First-principles data

When loss of one O atom from adsorbed CH3O to the surface, forming CH3* and O*, on Si-terminated MoSi2(112) in the tetragonal phase is calculated with optB88-vdW//rev-vdW-DF2 (remark: not checked against measurements), the reaction energy for separately adsorbed reactants and products is -0.99 eV.
We ran rev-vdW-DF2 on atomic Ni adsorbed on Al/Ni-terminated NiAl(110) precovered with 4.3 CN per nm² (surface cell area 0.94 nm²) (remark: this method missed its lab check on clean surfaces; the search may have missed a lower arrangement of the layer) and found that its formation energy relative to Ni(s) is -0.14 eV and its shift in adsorption energy vs. the clean surface (positive if weaker) is -1.10 eV.
When the gas-phase reaction SiMe4 + H2O → SiMe3(OH) + CH4 is calculated with transition-state theory on CCSD(T)//PBE0-D3(BJ) (remark: not checked against measurements; the barrier from the reactants' complex may be much higher), the log10 of the rate per molecule in s⁻¹ at a co-reactant partial pressure of 100 Pa and 200 °C is -19.9, the log10 of the rate per molecule in s⁻¹ at a co-reactant partial pressure of 100 Pa and 300 °C is -15.9 and the log10 of the rate per molecule in s⁻¹ at a co-reactant partial pressure of 100 Pa and 400 °C is -13.1.
We ran RPBE-D3//r2SCAN+rVV10 on atomic O adsorbed on hydroxylated bixbyite In2O3(111), with 3.4 bridging OH per nm² (0.56 adsorbates per nm²) (remark: not checked against measurements; a bond of the surface opens) and found that its Ead (negative values indicate attraction to the surface) is -2.05 eV and its adsorption energy with respect to 1/2 O2(g) is 0.84 eV.
We ran detailed balance with unit sticking on optB88-vdW//rev-vdW-DF2 on HF adsorbed on the Ir(211) surface (remark: the same calculation in rev-vdW-DF2 missed its lab check on binding energies) and found that its log10 k_des(200 °C) in s⁻¹ is 11.2, its log10 k_des(300 °C) in s⁻¹ is 11.6 and its log10 k_des(400 °C) in s⁻¹ is 11.9.
We ran r2SCAN+rVV10 on EtSH adsorbed on α-cristobalite SiO2(101) with 4.9 Si-CH3 per nm² (coverage 0.61 per nm², intact) (remark: not checked against measurements) and found that its Ead (negative values indicate attraction to the surface) is -0.33 eV.
We ran RPBE//rev-vdW-DF2 on the reaction P2* → 2 P* on Si-terminated C54-TiSi2(111) and found that its activation energy (Ea) relative to the adsorbed reactant state is 0.39 eV.
We ran RPBE//rev-vdW-DF2 on Ta adatom formation via Ta(N(CH3)2)* → Ta* + N(CH3)2* on the Al-terminated (110) face of Al3Ta (remark: this method puts whole depositions too far uphill) and found that its reaction energy for separately adsorbed reactants and products is 0.72 eV.